Simulation summary

| Formula | Space group | System | Theory | Remark | Mean Fermi velocity [×10⁵ m/s] |
|---|---|---|---|---|---|
| orthorhombic LaAuAl | Pnma | r2SCAN structure, axes b < c < a | r2SCAN + spin-orbit coupling | - | 3.09 |
| cubic Li₂CdSn | Fm-3m | r2SCAN structure | r2SCAN meta-GGA | the lattice has imaginary phonons at 295 K in one or more functionals | 10.8 |